Si: the Si(001) surface with 1 Cl, 1 F and 2 H added, structure 5239c7
functional: PBEsol
energy from the start: 0.04 eV